Calculated properties

When the band of the rock of CH3 bonded to Si (the 3rd highest in wavenumber of 3 such; one mode per cell) at the reacting site after the step O-H* + SiMe3(NMe2) → O-SiMe3* + HNMe2 on α-quartz SiO2(0001) with 9.7 geminal silanols per nm² (1.4 nm² cell) is calculated with rev-vdW-DF2 (remark: such values missed their lab check in r2SCAN+rVV10; the product may have lower forms), the harmonic wavenumber is 661 cm-1.